Calculations on hexagonal PbPtAc [P-6m2] with r²SCAN+rVV10 yield a magnetization M of 0.00 μB/atom.
With r2SCAN meta-GGA, we obtain for monoclinic AlCsS₂ [C2/c] a magnetization M of 0.00 μB/atom.
With r²SCAN+rVV10, we obtain for Zn2AuInTe4 [Pc] a magnetization M of 0.00 μB/atom.
Calculations on trigonal WCs₂O₃S [P-3] with r2SCAN meta-GGA yield a magnetization M of 0.00 μB/atom.